First-principles data

monoclinic ZrO2 (P21/c), Ti on Zr's site, charge -1, spin 1/2, about C1 symmetry, nucleus: Zr with 7 O at 2.06 to 2.29 Å, 3.43 Å from the atom with the most spin
functional: DD-PBE0 on HSE06 geometries
remark: hardly checked against measurements for such a metal; the isotropic part is numerically unsure by about 3 MHz; the isotropic part lacks core polarization
a_iso(⁹¹Zr): -4.39 MHz

HZO (HfZrO₄) (Pc), Ga substituting for Hf adjacent to Si substituting for Hf, polar orthorhombic phase, Hf and Zr in alternate (001) planes, charge 0, spin 1/2, about C1 symmetry, nucleus: Zr with 7 O at 2.01 to 2.39 Å, 2.39 Å from the atom with the most spin
functional: HSE06 hybrid DFT
remark: a lower, rearranged state exists; the isotropic part is numerically unsure by about 3 MHz; the isotropic part lacks core polarization
a_iso(⁹¹Zr): 3.53 MHz

monoclinic hafnium oxide, Y substituting for Hf adjacent to Zr substituting for Hf, charge 0, spin 1/2, about C1 symmetry, nucleus: Zr with 7 O at 1.99 to 2.26 Å, part of the defect, 3.72 Å from the atom with the most spin
functional: PBEsol on HSE06 geometries
remark: the isotropic part is numerically unsure by about 3 MHz; the isotropic part lacks core polarization
a_iso(⁹¹Zr): 0.95 MHz

zircon-type ZrSiO₄, Al substituting for Si adjacent to a vacancy on the O sublattice, charge 0, spin 1/2, about Cs symmetry, nucleus: Zr with 7 O at 2.09 to 2.23 Å, 3.07 Å from the atom with the most spin
functional: r2SCAN on HSE06 geometries
remark: the isotropic part is numerically unsure by about 3 MHz; the isotropic part lacks core polarization; in a test radical the isotropic part was over 25% off the all-electron value
a_iso(⁹¹Zr): -2.04 MHz